Calculations on Eu3ZnNb2O9 (space group P-3m1) with DFT-HSE06 yield a calculated band gap of 1.60 eV.

Calculations on LaHfAu2Ga2 (space group P-6m2) with DFT-r2SCAN yield a CIELAB lightness L* of 74, a CIE a* of 0.00, a b* of 2 and a chroma C* of 2.

Calculations on BaCaHfSnO6 (space group F-43m) with DFT-r2SCAN yield a mean Bader atomic volume of barium of 21.4 Å^3, a mean Bader atomic volume of calcium of 13.9 Å^3, a mean Bader atomic volume of hafnium of 9.5 Å^3, a mean Bader atomic volume of tin of 9.3 Å^3 and a mean Bader atomic volume of oxygen of 14.0 Å^3.

With DFT-r2SCAN, we obtain for Sr2ZrTaO6 (space group C2/m) a real permittivity ε′ at 633 nm of 1.3 and an imaginary relative permittivity (2nk) at 633 nm of 0.46.